{"compound": "intermetallic YNiBi", "space_group": "I-4m2", "system": "neutral Ni-on-Bi antisite (Ni_Bi), under +2% of biaxial strain in the (001) plane, 24-atom cell, from the pure elements", "method": "PBEsol", "E_f [eV]": 3.48}
{"compound": "Ag3MnP2O8", "space_group": "P-1", "system": "neutral Ag vacancy (5-fold site), 42-atom cell, from the pure elements", "method": "r2SCAN+rVV10", "remark": "doubtful: it includes the strain energy of another functional's geometry", "E_f [eV]": 0.86}
{"compound": "intermetallic Mg4Au2Ag3", "space_group": "P-3m1", "system": "neutral Ag vacancy (V_Ag) (14-fold site), 36-atom cell, from the pure elements", "method": "r2SCAN", "E_f [eV]": 0.53}
{"compound": "Ga7InP2As6", "space_group": "P1", "system": "neutral Ga-on-P antisite (Ga_P) (site 2 of 2), 32-atom cell, from the pure elements", "method": "r2SCAN+SOC", "remark": "doubtful: it includes the strain energy of another functional's geometry", "E_f [eV]": 2.20}
{"compound": "K3BP2", "space_group": "C2/c", "system": "neutral B vacancy (V_B), 24-atom cell, from the pure elements", "method": "PBEsol", "E_f [eV]": 0.99}
{"compound": "intermetallic La2Au2Al", "space_group": "P4/mbm", "system": "neutral La vacancy (V_La), 30-atom cell, from the pure elements", "method": "r2SCAN", "E_f [eV]": 2.92}
{"compound": "W3TaS2Se6", "space_group": "Pmm2", "system": "neutral W vacancy (V_W) (site 2 of 3), 24-atom cell, from the pure elements", "method": "rVV10", "E_f [eV]": 3.65}
{"compound": "AgCu3Al2", "space_group": "P3m1", "system": "neutral Cu vacancy (site 3 of 3), 54-atom cell, from the pure elements", "method": "GAM", "remark": "doubtful: it includes the strain energy of another functional's geometry", "E_f [eV]": 1.61}